crystal & space group & system & theory & remark & result & expt. \\
\hline
Ruddlesden-Popper Ba$_2$O$_4$Pb & I4/mmm & at a pressure of 20 GPa & PET-OMat-S (machine-learned potential) & - & lowest zone-center optical phonon frequency (negative if imaginary) 102.9 cm-1 & - \\
hexagonal GeSb$_4$Te$_7$ & - & - & PBE & doubtful: the gap is so narrow that the bands may be crossed or inverted & computed VBM–CBM gap 0.11 eV & GeSb4Te7 (amorphous): optical gap = 0.5 eV (film, optical transmission) \\
lead hafnium oxide (PbHfO$_3$) & Pm$\bar{3}$m & at the lattice parameters of PbTiO$_3$ & PBE & - & K$_0$ 305 GPa & unstrained PbHfO3 (orthorhombic perovskite, Pbam): bulk modulus = 142 GPa \\
tetragonal O$_3$W & P4/nmm & - & HSE06@PBE & - & computed VBM–CBM gap 2.21 eV & O3W (P21/c): band gap = 2.7 eV (n-type) \\
molybdenum oxide (Mo$_4$O$_5$) & I4/m & - & PBE & doubtful: the cell's symmetry or starting geometry may have kept it from a lower structure & ΔH$_f$ -0.98 eV atom⁻¹ & - \\
willemite-II N$_4$Si$_3$ & - & - & PBEsol & doubtful & direction-averaged hole mass m$_h$ (harmonic mean) 1.287 mₑ & - \\
tungsten molybdenum oxide (WMo$_3$O$_{12}$) & Pm & +4.5% isotropic strain within the (001) plane & rev-vdW-DF2 & - & average electron effective mass 1.69 mₑ & - \\
CdI2-type Se$_2$Sn & - & uniaxially strained by -1.5% along [1$\bar{1}$00] & HSE06@PBE & - & computed VBM–CBM gap 0.85 eV & Se2Sn (P-3m1): band gap = 1.0 eV (n-type) \\
Hg3S2Te & P3m1 & on the lattice of Cd3S2Te & PBE & - & average nearest-neighbour interatomic distance 2.609 Å; average distance from the Hg site to its 4 nearest neighbors 2.673 Å & - \\
Cd$_2$SeTe & R3m & +3% isotropic strain within the (0001) plane & PBE & - & lattice parameter a 4.672 Å; c-axis length 43.37 Å; mass density 5.243 g/cm^3; average nearest-neighbour interatomic distance 2.766 Å; shortest Cd nearest-neighbour distance 2.687 Å; longest center-to-vertex distance in the Cd coordination polyhedron 2.867 Å & - \\
AsBa$_2$O$_6$V & Amm2 & - & PBEsol & - & ΔH$_f$ -2.32 eV atom⁻¹ & - \\
zinc bismuth titanium oxide (ZnBi$_2$TiO$_6$) & R3 & - & PBEsol & - & direction-averaged hole mass m$_h$ (harmonic mean) 1.424 mₑ & - \\